Relaxed structures from a DFT study of an As vacancy near the interface of pseudomorphic Al0.25Ga0.75As on GaAs(001)

They can include metastable forms and reference structures, such as a clean host or a free molecule. Learned potentials proposed many of the starting structures, and made any amorphous part.

A periodic cell (Al12As95Ga84, charge +2, net moment 1 μB), relaxed in r2SCAN:
191
Lattice="11.3359 0 0 0 11.3359 0 0 0 34.0223" pbc="T T T"
As 1.413 1.415 0.704
As 7.081 1.415 0.704
As 4.253 4.255 0.704
As 9.921 4.255 0.704
As 1.413 7.083 0.704
As 7.081 7.083 0.704
As 4.253 9.923 0.704
As 9.921 9.923 0.704
Ga 2.833 0.001 2.122
Ga 8.501 0.001 2.122
Ga -0.001 2.835 2.122
Ga 5.667 2.835 2.122
Ga 2.833 5.669 2.122
Ga 8.501 5.669 2.122
Ga -0.001 8.503 2.122
Ga 5.667 8.503 2.122
As 4.25 1.418 3.536
As 9.918 1.418 3.536
As 1.415 4.253 3.536
As 7.083 4.253 3.535
As 4.25 7.086 3.536
As 9.918 7.086 3.536
As 1.415 9.921 3.535
As 7.083 9.921 3.536
Ga -0.001 0.002 4.947
Ga 5.667 0.002 4.947
Ga 2.833 2.836 4.946
Ga 8.501 2.836 4.946
Ga 5.667 5.67 4.947
Ga 11.334 5.67 4.947
Ga 2.832 8.504 4.946
Ga 8.5 8.504 4.946
As 1.415 1.419 6.364
As 7.083 1.42 6.364
As 4.249 4.253 6.364
As 9.917 4.253 6.364
As 1.415 7.088 6.364
As 7.083 7.087 6.364
As 4.248 9.921 6.364
As 9.918 9.921 6.364
Ga 2.833 0.003 7.773
Ga 8.501 0.003 7.771
Ga 5.667 2.837 7.772
Ga 11.334 2.836 7.771
Ga 2.832 5.671 7.771
Ga 8.5 5.67 7.772
Ga 5.666 8.504 7.771
Ga 11.333 8.504 7.773
As 4.249 1.421 9.195
As 9.916 1.42 9.193
As 1.415 4.254 9.191
As 7.083 4.254 9.195
As 4.249 7.088 9.193
As 9.916 7.087 9.194
As 1.414 9.922 9.195
As 7.083 9.922 9.191
Ga 5.669 0.004 10.596
Ga 11.333 0.004 10.598
Ga 2.833 2.84 10.597
Ga 8.5 2.837 10.598
Ga 5.665 5.672 10.599
Ga 11.333 5.668 10.596
Ga 2.832 8.505 10.597
Ga 8.496 8.504 10.597
As 1.414 1.425 12.021
As 7.083 1.421 12.025
As 4.249 4.255 12.025
As 9.916 4.254 12.024
As 1.414 7.085 12.02
As 7.082 7.088 12.025
As 4.252 9.922 12.02
As 9.912 9.923 12.021
Ga 2.84 0.012 13.415
Ga 8.501 0.006 13.425
Ga 5.67 2.842 13.427
Ga 11.331 2.836 13.426
Ga 2.833 5.675 13.425
Ga 8.495 5.667 13.427
Ga 5.662 8.503 13.425
Ga 11.325 8.497 13.415
As 1.416 9.921 14.827
As 4.25 1.424 14.854
As 9.915 1.423 14.858
As 1.414 4.257 14.854
As 7.083 4.254 14.86
As 4.249 7.088 14.859
As 9.914 7.087 14.854
As 7.081 9.923 14.854
Ga 2.819 8.517 16.231
Ga 0.01 11.327 16.225
Ga 5.68 0.021 16.254
Ga 8.498 2.838 16.266
Ga 2.849 2.856 16.253
Ga 5.666 5.671 16.262
Ga 11.315 5.657 16.255
Ga 8.481 8.487 16.253
As 1.378 1.436 17.675
As 7.085 1.422 17.698
As 4.252 4.262 17.697
As 9.915 4.251 17.698
As 1.444 7.079 17.684
As 7.075 7.085 17.698
As 4.259 9.893 17.683
As 9.902 9.958 17.675
Ga 3.046 0.231 18.906
Ga 11.108 8.292 18.91
Ga 8.484 0.009 19.126
Ga 5.685 2.858 19.101
Ga 11.327 2.853 19.126
Ga 2.829 5.649 19.126
Ga 8.478 5.651 19.101
Ga 5.687 8.507 19.126
As 9.937 1.399 20.529
As 1.418 4.247 20.542
As 4.234 7.102 20.523
As 7.09 9.918 20.542
As 4.269 1.447 20.576
As 7.087 4.25 20.552
As 9.889 7.067 20.577
Al 11.304 0.03 22.018
Ga 8.51 2.826 21.984
Ga 2.823 2.855 21.985
Al 0.005 5.648 21.961
Al 5.663 5.672 21.971
Ga 8.481 8.512 21.986
Al 5.688 11.33 21.96
Ga 2.938 8.396 22.124
As 1.434 1.403 23.38
As 7.082 1.413 23.381
As 4.258 4.256 23.385
As 9.922 4.253 23.382
As 1.38 7.072 23.402
As 7.079 7.078 23.385
As 9.932 9.901 23.381
As 4.263 9.955 23.401
Ga 2.829 0.005 24.847
Ga 8.504 0.009 24.814
Ga 5.671 2.834 24.819
Ga 11.326 2.831 24.814
Ga 2.847 5.656 24.83
Ga 8.501 5.664 24.819
Ga 5.679 8.489 24.83
Ga 11.33 8.506 24.847
As 4.254 1.425 26.231
As 9.918 1.417 26.224
As 1.416 4.241 26.222
As 7.087 4.248 26.225
As 4.247 7.088 26.229
As 9.911 7.082 26.231
As 1.419 9.916 26.239
As 7.094 9.919 26.222
Al 5.671 0.001 27.646
Al 5.67 5.666 27.646
Al 11.335 5.664 27.646
Al 11.333 0.002 27.651
Ga 2.836 2.835 27.667
Ga 8.501 2.835 27.662
Ga 2.835 8.5 27.672
Ga 8.501 8.499 27.667
As 1.411 1.414 29.06
As 7.082 1.412 29.059
As 4.256 4.257 29.06
As 9.924 4.254 29.059
As 1.411 7.077 29.059
As 7.078 7.08 29.06
As 4.259 9.924 29.059
As 9.922 9.925 29.06
Ga 2.835 0.001 30.486
Ga 8.501 0.001 30.488
Ga -0.001 2.835 30.488
Ga 5.668 2.834 30.486
Ga 2.834 5.668 30.489
Ga 8.502 5.667 30.486
Ga -0.001 8.501 30.486
Ga 5.668 8.502 30.489
As 4.249 1.419 31.895
As 9.917 1.419 31.896
As 1.417 4.25 31.896
As 7.086 4.25 31.895
As 4.249 7.087 31.896
As 9.917 7.086 31.895
As 1.418 9.918 31.893
As 7.085 9.918 31.896
Al 0 0 33.31
Al 5.667 0.001 33.311
Ga 2.833 2.835 33.321
Ga 8.501 2.835 33.321
Al -0.001 5.669 33.311
Al 5.667 5.669 33.31
Ga 2.833 8.503 33.321
Ga 8.501 8.502 33.321

A periodic cell (Al12As95Ga84, charge +3), relaxed in r2SCAN:
191
Lattice="11.3359 0 0 0 11.3359 0 0 0 34.0223" pbc="T T T"
As 1.414 1.415 0.71
As 7.081 1.415 0.709
As 4.253 4.254 0.709
As 9.921 4.255 0.709
As 1.413 7.083 0.71
As 7.082 7.083 0.709
As 4.253 9.923 0.71
As 9.921 9.922 0.709
Ga 2.833 0.001 2.127
Ga 8.501 0.001 2.126
Ga -0.001 2.835 2.126
Ga 5.667 2.835 2.127
Ga 2.833 5.669 2.127
Ga 8.501 5.669 2.127
Ga -0.001 8.503 2.127
Ga 5.667 8.503 2.127
As 4.25 1.418 3.536
As 9.919 1.417 3.535
As 1.415 4.253 3.535
As 7.083 4.253 3.535
As 4.25 7.086 3.535
As 9.918 7.085 3.536
As 1.415 9.921 3.535
As 7.083 9.921 3.535
Ga -0.001 0.001 4.944
Ga 5.667 0.002 4.944
Ga 2.833 2.836 4.943
Ga 8.501 2.835 4.942
Ga 5.667 5.669 4.944
Ga 11.335 5.669 4.944
Ga 2.833 8.504 4.943
Ga 8.501 8.503 4.943
As 1.416 1.418 6.358
As 7.084 1.419 6.359
As 4.25 4.253 6.359
As 9.918 4.252 6.359
As 1.415 7.087 6.358
As 7.083 7.087 6.359
As 4.249 9.921 6.358
As 9.918 9.92 6.358
Ga 2.834 0.003 7.761
Ga 8.501 0.002 7.76
Ga 5.667 2.836 7.761
Ga 11.335 2.835 7.76
Ga 2.833 5.67 7.76
Ga 8.5 5.669 7.761
Ga 5.666 8.504 7.76
Ga 11.333 8.502 7.761
As 4.25 1.42 9.184
As 9.917 1.419 9.182
As 1.415 4.253 9.18
As 7.083 4.253 9.183
As 4.249 7.087 9.183
As 9.916 7.086 9.184
As 1.415 9.921 9.181
As 7.083 9.921 9.181
Ga -0.001 0.001 10.577
Ga 5.671 0.004 10.578
Ga 2.834 2.841 10.579
Ga 8.5 2.836 10.58
Ga 5.667 5.67 10.58
Ga 11.333 5.666 10.578
Ga 2.831 8.505 10.577
Ga 8.496 8.502 10.579
As 1.415 1.422 12.003
As 7.084 1.421 12.01
As 4.252 4.254 12.01
As 9.915 4.253 12.009
As 1.415 7.084 12.003
As 7.082 7.085 12.01
As 4.252 9.921 12.003
As 9.915 9.921 12.003
Ga 2.844 0.014 13.389
Ga 8.506 0.007 13.397
Ga 5.673 2.843 13.405
Ga 11.33 2.83 13.397
Ga 2.837 5.677 13.397
Ga 8.494 5.664 13.405
Ga 5.66 8.5 13.397
Ga 11.323 8.493 13.39
As 4.252 1.424 14.836
As 9.915 1.422 14.841
As 1.415 4.254 14.822
As 7.084 4.253 14.847
As 4.251 7.086 14.842
As 9.913 7.084 14.837
As 1.416 9.921 14.802
As 7.083 9.921 14.822
Ga 5.692 0.02 16.217
Ga 8.5 2.836 16.245
Ga 2.85 2.865 16.219
Ga 11.316 5.644 16.217
Ga 5.666 5.67 16.241
Ga 2.817 8.519 16.196
Ga 8.471 8.486 16.219
Ga 0.013 11.323 16.191
As 1.375 1.443 17.65
As 9.893 9.962 17.649
As 7.086 1.419 17.682
As 4.253 4.26 17.683
As 9.917 4.25 17.682
As 1.451 7.063 17.653
As 7.076 7.083 17.683
As 4.273 9.886 17.653
Ga 3.127 0.302 18.804
Ga 11.033 8.209 18.803
Ga 0.007 2.871 19.108
Ga 5.689 2.858 19.084
Ga 2.822 5.636 19.11
Ga 8.479 5.647 19.084
Ga 5.701 8.514 19.11
Ga 8.466 11.329 19.107
As 9.898 1.438 20.496
As 1.417 4.252 20.54
As 7.085 4.251 20.538
As 4.266 7.071 20.505
As 7.085 9.92 20.54
As 4.27 1.448 20.571
As 9.889 7.066 20.571
Ga 2.83 2.873 21.972
Ga 8.483 2.853 21.989
Al 0.003 5.644 21.956
Al 5.683 5.653 21.975
Ga 8.463 8.506 21.972
Al 5.692 11.333 21.956
Al 11.032 0.304 22.277
Ga 3.127 8.209 22.291
As 1.462 1.434 23.416
As 7.076 1.415 23.389
As 4.261 4.254 23.392
As 9.921 4.26 23.388
As 1.37 7.057 23.426
As 7.082 7.075 23.392
As 9.902 9.874 23.416
As 4.279 9.966 23.426
Ga 5.67 2.834 24.835
Ga 8.502 5.665 24.835
Ga 8.478 0.013 24.852
Ga 11.323 2.858 24.852
Ga 2.85 5.638 24.861
Ga 0.01 8.512 24.891
Ga 5.698 8.485 24.861
Ga 2.824 11.326 24.891
As 4.255 1.426 26.244
As 9.914 1.422 26.238
As 7.087 4.248 26.234
As 4.249 7.087 26.242
As 9.91 7.081 26.244
As 1.419 4.245 26.256
As 1.42 9.916 26.275
As 7.091 9.916 26.256
Al 5.665 0.005 27.673
Al 11.326 0.01 27.678
Ga 2.839 2.829 27.697
Ga 8.497 2.839 27.684
Al 5.672 5.664 27.664
Al 11.332 5.671 27.673
Ga 2.844 8.492 27.703
Ga 8.507 8.497 27.697
As 1.41 1.413 29.078
As 7.082 1.413 29.073
As 4.259 4.258 29.074
As 9.922 4.254 29.073
As 1.412 7.076 29.078
As 7.078 7.077 29.074
As 4.26 9.924 29.078
As 9.922 9.926 29.078
Ga 2.834 0 30.506
Ga 8.499 0.002 30.508
Ga 5.669 2.835 30.505
Ga 11.334 2.837 30.508
Ga 2.836 5.665 30.508
Ga 8.502 5.667 30.505
Ga 0 8.502 30.507
Ga 5.671 8.5 30.508
As 4.249 1.419 31.904
As 9.917 1.419 31.906
As 1.418 4.25 31.907
As 7.086 4.25 31.906
As 4.249 7.087 31.906
As 9.917 7.087 31.904
As 1.419 9.917 31.906
As 7.086 9.918 31.907
Al 0 0.001 33.322
Al 5.667 0.001 33.322
Ga 2.834 2.834 33.334
Ga 8.502 2.835 33.334
Al -0.001 5.669 33.322
Al 5.668 5.668 33.322
Ga 2.834 8.502 33.334
Ga 8.502 8.502 33.334

A periodic cell (Al12As95Ga84, charge +3), relaxed in r2SCAN:
191
Lattice="11.3359 0 0 0 11.3359 0 0 0 34.0223" pbc="T T T"
As 1.41 1.405 0.684
As 7.078 1.407 0.687
As 4.247 4.243 0.686
As 9.914 4.243 0.687
As 1.41 7.074 0.688
As 7.078 7.074 0.686
As 4.245 9.91 0.686
As 9.915 9.911 0.686
Ga 5.665 2.829 2.116
Ga 11.333 2.828 2.115
Ga 2.832 5.663 2.116
Ga 8.499 5.663 2.116
Ga 5.665 8.497 2.115
Ga 11.333 8.497 2.116
Ga 2.831 11.331 2.115
Ga 8.5 11.331 2.115
As 4.246 1.417 3.526
As 9.914 1.417 3.527
As 1.41 4.252 3.528
As 7.078 4.252 3.527
As 4.246 7.085 3.528
As 9.914 7.085 3.528
As 1.41 9.92 3.527
As 7.079 9.921 3.527
Ga 5.665 0.006 4.958
Ga 11.333 0.005 4.958
Ga 2.832 2.839 4.957
Ga 8.499 2.839 4.957
Ga 5.665 5.673 4.958
Ga 11.333 5.674 4.959
Ga 2.831 8.507 4.957
Ga 8.5 8.507 4.957
As 1.412 1.427 6.366
As 7.079 1.429 6.368
As 4.246 4.261 6.368
As 9.912 4.262 6.367
As 1.411 7.098 6.37
As 7.08 7.095 6.367
As 4.244 9.93 6.367
As 9.914 9.93 6.368
Ga 2.831 0.016 7.8
Ga 8.499 0.015 7.799
Ga 11.334 2.849 7.797
Ga 5.666 2.85 7.802
Ga 2.832 5.683 7.799
Ga 8.499 5.683 7.8
Ga 5.665 8.517 7.797
Ga 11.333 8.52 7.805
As 4.245 1.437 9.209
As 9.914 1.439 9.207
As 1.411 4.27 9.205
As 7.08 4.273 9.212
As 4.248 7.105 9.208
As 9.912 7.106 9.21
As 1.413 9.945 9.215
As 7.079 9.938 9.206
Ga 5.665 0.022 10.636
Ga 11.332 0.035 10.646
Ga 2.83 2.86 10.639
Ga 8.503 2.86 10.641
Ga 5.667 5.696 10.644
Ga 11.334 5.691 10.637
Ga 2.834 8.525 10.64
Ga 8.495 8.527 10.64
As 7.082 1.443 12.043
As 4.243 4.282 12.048
As 1.413 7.11 12.044
As 9.914 9.947 12.045
As 1.407 1.463 12.06
As 9.917 4.283 12.052
As 7.079 7.117 12.058
As 4.251 9.946 12.05
Ga 2.824 0.029 13.464
Ga 8.503 0.035 13.471
Ga 0.001 2.893 13.501
Ga 5.67 2.868 13.464
Ga 2.832 5.702 13.479
Ga 8.507 5.705 13.482
Ga 5.665 8.536 13.491
Ga 11.331 8.529 13.47
As 4.241 1.452 14.864
As 9.918 1.452 14.883
As 1.399 4.342 14.928
As 7.082 4.286 14.877
As 4.234 7.122 14.898
As 9.925 7.124 14.898
As 1.414 9.943 14.875
As 7.106 9.945 14.895
Ga 5.681 0.051 16.269
Ga 2.843 2.895 16.277
Ga 8.508 2.881 16.297
Ga 5.666 5.703 16.296
Ga 2.777 8.503 16.324
Ga 8.534 8.534 16.343
Ga 11.303 11.326 16.288
Ga 0.011 5.797 16.404
As 1.372 1.464 17.669
As 7.068 1.466 17.69
As 4.234 4.305 17.71
As 9.928 4.289 17.717
As 7.087 7.107 17.713
As 4.276 9.904 17.681
As 9.955 9.941 17.772
As 1.351 7.286 17.895
Ga 3.079 0.276 18.858
Ga 8.484 0.04 19.081
Ga 5.687 2.904 19.109
Ga 11.314 2.859 19.148
Ga 2.776 5.707 19.109
Ga 8.537 5.723 19.132
Ga 5.709 8.534 19.148
Ga 0.105 8.919 19.545
As 9.936 1.372 20.518
As 1.42 4.252 20.54
As 7.131 4.26 20.536
As 4.27 7.068 20.507
As 9.958 7.149 20.54
As 7.131 9.919 20.541
As 4.285 1.456 20.559
Al 0.02 11.025 21.659
Al 11.304 5.655 21.925
Al 5.697 11.31 21.927
Ga 2.782 2.799 21.972
Ga 8.521 2.794 21.959
Al 5.671 5.619 21.963
Ga 8.491 8.444 21.989
Ga 3.033 8.257 22.189
As 1.358 1.228 23.202
As 9.939 9.884 23.327
As 7.08 1.393 23.359
As 4.237 4.206 23.36
As 9.925 4.223 23.355
As 1.37 7.029 23.402
As 7.064 7.035 23.381
As 4.27 9.933 23.379
Ga 11.33 2.718 24.694
Ga 5.662 2.802 24.79
Ga 2.839 5.605 24.811
Ga 8.501 5.625 24.793
Ga 5.678 8.455 24.812
Ga 11.314 8.498 24.806
Ga 2.787 11.32 24.769
Ga 8.519 11.311 24.756
As 4.23 1.382 26.181
As 9.919 1.38 26.185
As 1.394 4.156 26.153
As 7.08 4.215 26.203
As 4.237 7.054 26.208
As 9.912 7.052 26.198
As 1.416 9.891 26.207
As 7.101 9.894 26.184
Ga 2.827 2.798 27.619
Ga 8.503 2.801 27.617
Al 5.666 5.637 27.619
Al 11.334 5.611 27.586
Ga 2.826 8.472 27.635
Ga 8.5 8.47 27.627
Al 5.661 11.304 27.597
Al 11.331 11.308 27.616
As 1.407 1.387 29.034
As 7.075 1.383 29.021
As 4.244 4.224 29.027
As 9.919 4.224 29.026
As 1.403 7.037 29.017
As 7.076 7.057 29.033
As 4.253 9.896 29.029
As 9.916 9.896 29.031
Ga 5.665 2.808 30.448
Ga 11.331 8.468 30.447
Ga 11.332 2.811 30.457
Ga 2.829 5.642 30.453
Ga 8.501 5.643 30.452
Ga 5.665 8.48 30.458
Ga 2.832 11.312 30.454
Ga 8.495 11.313 30.454
As 4.245 1.399 31.869
As 9.91 1.399 31.869
As 1.412 4.231 31.872
As 7.08 4.229 31.866
As 4.242 7.066 31.869
As 9.912 7.065 31.871
As 1.412 9.892 31.863
As 7.08 9.9 31.873
Ga 2.832 2.819 33.297
Ga 8.498 2.82 33.297
Al 5.666 5.653 33.288
Al 11.334 5.653 33.293
Ga 2.83 8.486 33.297
Ga 8.499 8.487 33.298
Al 5.665 11.322 33.292
Al 11.333 11.318 33.286

A periodic cell (Al12As95Ga84, charge +1), relaxed in r2SCAN:
191
Lattice="11.3359 0 0 0 11.3359 0 0 0 34.0223" pbc="T T T"
As 1.423 1.419 0.695
As 7.091 1.421 0.696
As 4.263 4.26 0.695
As 9.93 4.26 0.696
As 1.424 7.089 0.695
As 7.091 7.088 0.695
As 4.262 9.928 0.697
As 9.932 9.928 0.693
Ga 2.838 0.003 2.119
Ga 8.507 0.003 2.118
Ga 0.004 2.837 2.118
Ga 5.672 2.837 2.119
Ga 2.838 5.671 2.119
Ga 8.506 5.671 2.119
Ga 0.004 8.506 2.118
Ga 5.672 8.505 2.119
As 4.251 1.422 3.536
As 9.919 1.422 3.536
As 1.416 4.257 3.536
As 7.084 4.257 3.536
As 4.251 7.09 3.536
As 9.919 7.09 3.535
As 1.416 9.925 3.536
As 7.084 9.925 3.536
Ga 5.662 0.002 4.955
Ga 11.331 0.003 4.954
Ga 2.829 2.836 4.954
Ga 8.497 2.837 4.953
Ga 5.663 5.67 4.954
Ga 11.33 5.671 4.954
Ga 2.829 8.505 4.954
Ga 8.497 8.504 4.953
As 1.407 1.421 6.374
As 7.075 1.422 6.373
As 4.242 4.255 6.373
As 9.909 4.256 6.374
As 1.407 7.09 6.373
As 7.076 7.089 6.373
As 4.239 9.924 6.376
As 9.91 9.923 6.372
Ga 2.817 0.002 7.795
Ga 8.488 0.001 7.787
Ga 5.654 2.836 7.79
Ga 11.321 2.836 7.789
Ga 2.82 5.67 7.787
Ga 8.486 5.669 7.791
Ga 5.654 8.503 7.789
Ga 11.322 8.504 7.79
As 4.232 1.422 9.213
As 9.899 1.421 9.21
As 1.399 4.255 9.208
As 7.065 4.254 9.215
As 4.233 7.087 9.21
As 9.9 7.09 9.211
As 1.394 9.922 9.219
As 7.067 9.923 9.208
Ga 5.647 0.001 10.623
Ga 11.303 0.003 10.631
Ga 2.811 2.839 10.626
Ga 8.477 2.831 10.626
Ga 5.642 5.668 10.629
Ga 11.315 5.669 10.621
Ga 2.813 8.5 10.626
Ga 8.478 8.505 10.624
As 1.391 1.421 12.045
As 9.895 4.253 12.042
As 1.391 7.083 12.049
As 7.057 7.091 12.047
As 4.228 9.921 12.044
As 7.054 1.418 12.052
As 4.221 4.255 12.057
As 9.875 9.927 12.059
Ga 8.469 5.664 13.448
Ga 11.31 8.511 13.448
Ga 2.809 0.004 13.454
Ga 5.633 2.828 13.466
Ga 11.303 2.832 13.456
Ga 2.801 5.669 13.475
Ga 5.636 8.502 13.462
Ga 8.446 11.334 13.485
As 4.214 1.411 14.896
As 9.886 1.417 14.882
As 1.392 4.228 14.895
As 7.052 4.252 14.875
As 4.216 7.099 14.894
As 9.885 7.094 14.861
As 1.394 9.921 14.872
As 6.996 9.934 14.925
Ga 0.012 0.031 16.276
Ga 2.803 2.801 16.33
Ga 8.457 2.827 16.285
Ga 5.634 5.668 16.284
Ga 11.285 5.654 16.257
Ga 8.443 8.49 16.264
Ga 2.834 8.556 16.308
Ga 5.543 11.325 16.388
As 7.048 1.407 17.715
As 4.229 4.247 17.711
As 9.871 4.267 17.689
As 1.433 7.061 17.68
As 7.032 7.101 17.708
As 9.874 9.962 17.668
As 1.395 1.379 17.771
As 4.055 9.979 17.888
Ga 11.072 8.267 18.86
Ga 8.478 0.02 19.14
Ga 5.613 2.799 19.125
Ga 11.297 2.849 19.073
Ga 2.802 5.626 19.139
Ga 8.434 5.65 19.101
Ga 5.63 8.556 19.101
Ga 2.43 11.224 19.525
As 4.189 1.377 20.541
As 9.965 1.397 20.517
As 1.415 4.206 20.54
As 7.075 4.207 20.535
As 4.265 7.068 20.505
As 7.084 9.915 20.539
As 9.884 7.054 20.557
Al 0.312 11.31 21.658
Al 5.682 0.031 21.923
Al 0.027 5.642 21.924
Ga 2.89 2.844 21.984
Ga 8.542 2.815 21.956
Al 5.714 5.666 21.963
Ga 8.538 8.553 21.967
Ga 3.07 8.315 22.177
As 10.105 9.979 23.205
As 1.45 1.397 23.328
As 7.112 1.411 23.356
As 4.299 4.272 23.381
As 9.943 4.258 23.359
As 1.404 7.069 23.379
As 7.129 7.1 23.36
As 4.306 9.965 23.402
Ga 8.615 0.007 24.699
Ga 2.838 0.023 24.808
Ga 0.023 2.818 24.758
Ga 5.71 2.836 24.796
Ga 2.881 5.659 24.814
Ga 8.533 5.675 24.792
Ga 0.015 8.549 24.771
Ga 5.73 8.495 24.815
As 4.283 1.425 26.203
As 9.954 1.418 26.189
As 1.44 4.237 26.188
As 7.119 4.257 26.206
As 4.281 7.1 26.213
As 9.953 7.106 26.185
As 1.444 9.921 26.21
As 7.176 9.942 26.158
Al 0.026 0.006 27.621
Al 5.723 0.003 27.593
Ga 2.864 2.838 27.635
Ga 8.533 2.835 27.626
Al 0.03 5.676 27.602
Al 5.698 5.671 27.625
Ga 2.861 8.512 27.643
Ga 8.536 8.509 27.627
As 1.437 1.42 29.038
As 7.11 1.417 29.034
As 4.278 4.262 29.04
As 9.952 4.264 29.027
As 1.437 7.083 29.035
As 7.109 7.092 29.034
As 4.299 9.935 29.024
As 9.948 9.931 29.04
Ga 2.866 0.006 30.455
Ga 8.524 0.004 30.466
Ga 0.022 2.842 30.462
Ga 5.691 2.836 30.461
Ga 2.854 5.673 30.466
Ga 8.526 5.672 30.458
Ga 0.022 8.505 30.462
Ga 5.692 8.508 30.462
As 4.269 1.425 31.88
As 9.936 1.427 31.878
As 1.435 4.257 31.881
As 7.105 4.257 31.875
As 4.269 7.094 31.878
As 9.936 7.091 31.878
As 1.442 9.924 31.872
As 7.104 9.925 31.881
Al 0.017 0.004 33.292
Al 5.681 0.003 33.298
Ga 2.847 2.838 33.306
Ga 8.515 2.839 33.306
Al 0.012 5.672 33.298
Al 5.682 5.672 33.294
Ga 2.848 8.507 33.305
Ga 8.515 8.505 33.306

A periodic cell (Al12As95Ga84, charge -4, net moment 1 μB), relaxed in r2SCAN:
191
Lattice="11.3359 0 0 0 11.3359 0 0 0 34.0223" pbc="T T T"
As 1.412 1.393 0.681
As 7.079 1.395 0.685
As 4.249 4.234 0.685
As 9.917 4.233 0.687
As 1.41 7.062 0.686
As 7.077 7.062 0.683
As 4.25 9.902 0.687
As 9.918 9.9 0.684
Ga 0.002 2.822 2.106
Ga 5.669 2.824 2.106
Ga 2.833 5.658 2.107
Ga 8.501 5.658 2.106
Ga 0 8.491 2.107
Ga 5.669 8.491 2.107
Ga 2.834 11.327 2.107
Ga 8.503 11.325 2.106
As 4.242 1.415 3.534
As 9.91 1.415 3.533
As 1.407 4.25 3.534
As 7.075 4.249 3.535
As 4.242 7.083 3.535
As 9.909 7.082 3.535
As 1.407 9.918 3.534
As 7.075 9.918 3.534
Ga 5.664 0.01 4.957
Ga 11.332 0.01 4.955
Ga 2.831 2.845 4.955
Ga 8.5 2.845 4.955
Ga 5.664 5.677 4.956
Ga 11.332 5.678 4.957
Ga 2.831 8.513 4.956
Ga 8.498 8.512 4.955
As 1.404 1.436 6.377
As 7.072 1.435 6.379
As 4.238 4.269 6.38
As 9.906 4.269 6.381
As 1.404 7.104 6.38
As 7.072 7.103 6.378
As 4.237 9.938 6.382
As 9.905 9.937 6.378
Ga 2.824 0.032 7.805
Ga 8.495 0.029 7.805
Ga 5.661 2.864 7.805
Ga 11.33 2.863 7.805
Ga 2.827 5.698 7.805
Ga 8.494 5.698 7.805
Ga 5.661 8.53 7.805
Ga 11.327 8.534 7.805
As 4.233 1.456 9.223
As 9.903 1.453 9.223
As 1.402 4.288 9.223
As 7.067 4.289 9.224
As 4.234 7.122 9.225
As 9.901 7.124 9.223
As 1.393 9.963 9.223
As 7.069 9.954 9.223
Ga 2.813 8.551 10.648
Ga 5.649 0.041 10.652
Ga 11.315 0.049 10.666
Ga 2.819 2.879 10.659
Ga 8.487 2.877 10.652
Ga 5.652 5.712 10.66
Ga 11.322 5.715 10.652
Ga 8.486 8.546 10.66
As 1.393 1.475 12.078
As 7.059 1.465 12.062
As 4.224 4.305 12.076
As 9.896 4.303 12.062
As 1.391 7.143 12.063
As 7.058 7.138 12.076
As 4.218 9.971 12.063
As 9.888 9.97 12.079
Ga 2.803 0.049 13.511
Ga 8.456 0.049 13.514
Ga 5.641 2.879 13.501
Ga 11.314 2.908 13.514
Ga 2.804 5.736 13.506
Ga 8.483 5.721 13.501
Ga 5.626 8.558 13.506
Ga 11.313 8.559 13.511
As 4.214 1.477 14.913
As 9.892 1.469 14.892
As 7.054 4.305 14.901
As 1.376 4.354 14.924
As 9.883 7.146 14.912
As 4.207 7.153 14.929
As 1.394 9.966 14.922
As 7.007 9.984 14.923
Ga 11.299 0.057 16.348
Ga 2.787 2.907 16.33
Ga 8.475 2.882 16.326
Ga 5.633 5.723 16.34
Ga 8.449 8.568 16.33
Ga 5.566 0.038 16.401
Ga 11.318 5.792 16.402
Ga 2.796 8.561 16.41
As 1.406 1.476 17.712
As 7.046 1.468 17.726
As 4.209 4.321 17.748
As 9.885 4.307 17.726
As 7.032 7.143 17.748
As 9.877 9.947 17.711
As 1.332 7.244 17.867
As 4.111 10.021 17.865
Ga 8.516 0.067 19.131
Ga 11.278 2.83 19.131
Ga 5.642 2.878 19.158
Ga 8.467 5.702 19.158
Ga 2.791 5.756 19.184
Ga 5.59 8.554 19.184
Ga 2.523 0.002 19.423
Ga 0.004 8.825 19.427
As 4.264 1.425 20.524
As 1.421 4.227 20.544
As 9.916 7.078 20.526
As 7.116 9.921 20.545
As 10.093 1.251 20.563
As 7.088 4.253 20.561
As 4.13 7.212 20.64
Al 0.826 10.516 21.209
Ga 8.601 2.733 21.878
Al 0.008 5.662 21.938
Al 5.629 5.704 21.941
Al 5.672 11.325 21.937
Ga 2.838 2.772 21.979
Ga 8.561 8.496 21.981
Ga 2.56 8.774 22.007
As 1.394 1.177 23.155
As 10.15 9.938 23.161
As 7.146 1.369 23.336
As 9.962 4.185 23.335
As 4.279 4.22 23.363
As 1.451 7.018 23.394
As 7.11 7.051 23.363
As 4.315 9.879 23.392
Ga 0.078 2.675 24.632
Ga 8.645 11.243 24.635
Ga 2.868 -0.001 24.708
Ga 5.717 2.787 24.742
Ga 8.537 5.606 24.742
Ga 11.322 8.457 24.71
Ga 2.851 5.603 24.78
Ga 5.719 8.47 24.78
As 9.963 1.356 26.148
As 4.287 1.38 26.184
As 1.429 4.14 26.155
As 7.112 4.208 26.189
As 4.274 7.044 26.195
As 9.94 7.033 26.185
As 1.443 9.877 26.15
As 7.177 9.89 26.158
Ga 2.86 2.781 27.59
Ga 8.541 2.773 27.562
Al 0.026 5.592 27.555
Al 5.687 5.626 27.592
Ga 2.842 8.471 27.574
Ga 8.533 8.453 27.591
Al 0.034 11.28 27.564
Al 5.719 11.287 27.556
As 1.432 1.363 29.019
As 7.108 1.371 29.011
As 4.268 4.212 29.024
As 9.94 4.202 29.011
As 1.426 7.029 29
As 7.098 7.043 29.024
As 4.281 9.884 29.001
As 9.949 9.879 29.019
Ga 0.018 2.789 30.427
Ga 5.688 2.792 30.425
Ga 2.845 5.633 30.427
Ga 8.52 5.624 30.425
Ga 0.02 8.454 30.424
Ga 5.678 8.467 30.427
Ga 2.857 11.292 30.424
Ga 8.523 11.294 30.426
As 4.26 1.384 31.864
As 9.927 1.382 31.867
As 1.421 4.219 31.864
As 7.092 4.217 31.865
As 9.926 7.049 31.864
As 4.255 7.055 31.866
As 1.429 9.881 31.862
As 7.091 9.888 31.864
Ga 2.841 2.807 33.278
Ga 8.509 2.805 33.281
Al 0.004 5.638 33.278
Al 5.672 5.639 33.275
Ga 2.84 8.473 33.284
Ga 8.507 8.473 33.278
Al 0.009 11.302 33.274
Al 5.674 11.307 33.278
